Calculated properties

| compound | symmetry | system | functional | remark | result |
|---|---|---|---|---|---|
| NiTi<sub>2</sub>As(010) slab | P2<sub>1</sub>/m | 7.1 Å thick film | DFT-r2SCAN | - | DOS near E<sub>F</sub> (about ±0.2 eV) 1.030 states/eV per atom |
| HfCu<sub>2</sub>Rb<sub>2</sub>Te<sub>4</sub>(110) slab | C2/m | 11.9 Å thick film | DFT-HSE06 | - | calculated lowest direct bandgap 1.291 eV |
| Ni<sub>2</sub>PdFe<sub>2</sub>Mn | - | slab model of the (110) surface, thickness ≈ 7 Å, indices referred to the ordered cell | DFT-HSE06 | - | DOS near E<sub>F</sub> (about ±0.2 eV) 0.291 states/eV per atom; spin polarisation of the electronic states near the Fermi level -31.29 %; largest single-site spin moment (m<sub>max</sub>) 4.265 μ_B |
| Ga<sub>3</sub>Pd<sub>2</sub>Ca<sub>3</sub>Ge(10-10) slab | P-62m | 12.6 Å thick film | DFT-PBEsol | - | γ<sub>surf</sub> 1.03 J/m2 |
| VCr<sub>4</sub>Te<sub>8</sub> | P-3m1 | substitutional Bi on the Te site (Bi<sub>Te</sub>) (3-fold site), substituted fraction x = 1/16 | DFT-r2SCAN | - | DOS near E<sub>F</sub> (about ±0.4 eV) 0.480 states/eV per atom; spin polarisation of the electronic states near the Fermi level 49.74 %; largest single-site spin moment (m<sub>max</sub>) 3.582 μ_B |
| CrRbC<sub>2</sub>O<sub>6</sub> | R-3 | substitutional B on the C site (BC), substituted fraction x = 1/8 | GW (G₀W₀@HSE06) | - | calculated largest energy gap near the Fermi level 3.041 eV; calculated occupied-unoccupied gap 2.637 eV |
| GaAl5P3As3 | Pm | - | DFT-r2SCAN | - | calculated largest energy gap near the Fermi level 1.697 eV; calculated occupied-unoccupied gap 1.697 eV |
| Ni<sub>2</sub>PdSc | P4/mmm | neutral Pd-site vacancy (VPd), simulation box of 32 atoms | BLYP | - | DOS near E<sub>F</sub> (about ±0.4 eV) 0.958 states/eV per atom; spin polarisation of the electronic states near the Fermi level -12.32 %; largest single-site spin moment (m<sub>max</sub>) 0.137 μ_B |
| Sn<sub>2</sub>Si<sub>6</sub>C<sub>7</sub>Ge | Cm | - | DFT-r2SCAN | - | DOS near E<sub>F</sub> (about ±0.4 eV) 0.060 states/eV per atom |
| TbAg₂Si₂(100) slab | I4/mmm | 4.1 Å thick film | mBEEF | - | DOS near E<sub>F</sub> (about ±0.2 eV) 0.969 states/eV per atom; spin polarisation of the electronic states near the Fermi level -55.23 %; largest single-site spin moment (m<sub>max</sub>) 5.682 μ_B |
| Co<sub>2</sub>Zr<sub>2</sub>Sc<sub>3</sub> | C2/m | - | DFT-PBEsol | - | DOS near E<sub>F</sub> (about ±0.2 eV) 1.095 states/eV per atom |
| TlNa<sub>2</sub>As(010) slab | P2<sub>1</sub>/m | 4.5 Å thick film | DFT-HSE06 | - | conduction band minimum below the vacuum level 1.86 eV |
| Al<sub>3</sub>Co<sub>5</sub> | Cmmm | - | SevenNet-0 (machine-learned potential) | - | mean atomic volume 11.5 Å3/atom |
| Ga<sub>2</sub>InP<sub>2</sub>Sb(010) slab | Imm2 | 4.1 Å thick film | DFT-PBEsol | - | calculated lowest direct bandgap 0.400 eV |
| W<sub>2</sub>Ba<sub>3</sub>O<sub>9</sub> | R-3c | substitutional Na on the Ba site (NaBa), substituted fraction x = 1/6 | DFT-HSE06 | doubtful: the result may have an error that comes from the set-up or the analysis | mean dopant–neighbour distance over the 12 closest atoms 2.981 Å |
| Mo<sub>5</sub>W<sub>3</sub> | Pmm2 | - | r²SCAN+D3(BJ)-ATM+SOC | - | DOS near E<sub>F</sub> (about ±0.4 eV) 0.522 states/eV per atom |